Simulation summary

## K6CuF12 in No. 148
DFT-HSE06 results
theoretical least direct gap: 3.28 eV

## Cs2CrPu3O12 in R-3m
DFT-HSE06 results
theoretical least direct gap: 1.90 eV

## Ba3Te2Se in No. 164
GW (G0W0@r2SCAN) results
theoretical least direct gap: 3.44 eV
quasiparticle weight at valence top: 0.78
quasiparticle weight at conduction bottom: 0.81
theoretical band gap with spin-orbit coupling: 2.82 eV
theoretical least direct gap with spin-orbit coupling: 3.23 eV

## Bi2CrSe4Cl in C2/m
DFT-HSE06 results
theoretical least direct gap: 1.50 eV
theoretical band gap with spin-orbit coupling: 1.26 eV

## CsBiZn2Br8 in No. 148
DFT-HSE06 results
theoretical least direct gap: 3.70 eV
theoretical band gap with spin-orbit coupling: 2.62 eV
theoretical least direct gap with spin-orbit coupling: 2.62 eV

## Ag2GeO2F2 in No. 12
DFT-HSE06 results
theoretical least direct gap: 2.45 eV
theoretical band gap with spin-orbit coupling: 2.12 eV

## Ca2Ag2IrO6 in C2/m
DFT-r2SCAN results
theoretical least direct gap: 0.39 eV
theoretical band gap with spin-orbit coupling: 0.41 eV

## CsBaRhF6 in No. 216
DFT-HSE06 results
theoretical least direct gap: 4.64 eV
theoretical band gap with spin-orbit coupling: 4.54 eV

## YPS in Pnma
GW (G0W0@r2SCAN) results
theoretical least direct gap: 1.00 eV
quasiparticle weight at valence top: 0.77
quasiparticle weight at conduction bottom: 0.77
theoretical band gap with spin-orbit coupling: 0.95 eV
theoretical least direct gap with spin-orbit coupling: 1.00 eV

## AgIrS2 in No. 166
DFT-r2SCAN results
theoretical least direct gap: 1.33 eV
theoretical band gap with spin-orbit coupling: 1.09 eV

## BaGd2Te4 in No. 62
DFT-HSE06 results
theoretical least direct gap: 1.39 eV
theoretical band gap with spin-orbit coupling: 1.20 eV

## Na2GeSiS4 in No. 31
DFT-HSE06 results
theoretical least direct gap: 3.17 eV
theoretical band gap with spin-orbit coupling: 3.00 eV